Computed values

Crystal  Space group  System  Functional  Sn IS vs. CaSnO3 or SnO2 [mm/s]  Sn quadrupole splitting [mm/s]  Electric field gradient Vzz at Sn [×10²¹ V/m²]  η of the EFG at Sn
monoclinic Li3USn2Te6  C2/m, monoclinic  119Sn Mössbauer resonance  r2SCAN+rVV10  3.57  0.08  -0.87  0.58